{"compound": "ordered In₀.₂₅Al₀.₇₅P", "space_group": "P-43m, #215", "system": "Co_Al, an ordered alloy", "method": "r2SCAN with HSE06 band edges", "remark": "this method missed its lab check on levels", "ZPL energy for electron capture by the 0 charge state [eV]": 1.66, "Franck-Condon shift d_FC for capture of an electron by a center of charge 0 [eV]": 0.29, "average phonon energy for electron capture in charge state 0 [meV]": 37, "Huang–Rhys factor S (lower bound, electron capture, q = 0)": 7.8, "configuration-coordinate crossing-point barrier for electron capture by the 0 charge state [eV]": 1.65, "emission bandwidth at 300 K for electron capture by a center of charge 0 [eV]": 0.31}
{"compound": "wurtzite CdSe", "space_group": "P63mc", "system": "Pb on Cd's site", "method": "r2SCAN+rVV10 with HSE06 band edges", "ZPL energy for electron capture by the +1 charge state [eV]": 0.93, "Franck-Condon shift d_FC for capture of an electron by a center of charge +1 [eV]": 0.28, "average phonon energy for electron capture in charge state +1 [meV]": 20, "Huang–Rhys factor S (lower bound, electron capture, q = +1)": 13.6, "configuration-coordinate crossing-point barrier for electron capture by the +1 charge state [eV]": 0.39, "emission bandwidth at 300 K for electron capture by a center of charge +1 [eV]": 0.29}